DFT results

At the PET-OMat-S (machine-learned potential) level, Cd<sub>3</sub>HgZn<sub>4</sub>S<sub>8</sub> (R3m) shows a wavenumber of the lowest-lying optical phonon at the Brillouin zone centre (negative if imaginary) of 21.24 cm⁻¹. At the vdW-DF-C09 level, BaPbHgO2Cl2 (Cm) shows a V/N of 22.7 Å^3/atom.